Calculated properties

1. Ge-doped InAlP2 (P-4m2, 3.12% of Al sites substituted, 3.4×10²⁰ cm⁻³), ordered alloy, periodic dopants in charge state q = 0, undoped lattice parameters from r2SCAN, w/o SOC: TASK on r²SCAN geometries (remark: not checked against measurements) calculated ε̄_s(maj) − E_V of the in-gap Ge s level, majority spin 1.86 eV, calculated lower band edge of the majority-spin Ge s defect band within the gap, above E_V 1.66 eV, calculated upper band edge of the in-gap Ge s level (majority spin) above the VB edge 1.92 eV, occupation of the majority-spin Ge s level in the band gap 99 %, localisation on Ge of the majority-spin Ge s defect level in the gap 30 %